We ran r²SCAN+rVV10 on Mg2PCl in Pna21 and found that its net magnetization is 0.00 Bohr magnetons per atom. When RbMgCoF6 in Imma is calculated with r²SCAN, the net magnetization is 0.00 Bohr magnetons per atom. When LaPd in Pnma is calculated with r²SCAN, the net magnetization is 0.00 Bohr magnetons per atom. We ran r²SCAN on Li2BaMgN2 in P-4m2 and found that its net magnetization is 0.00 Bohr magnetons per atom.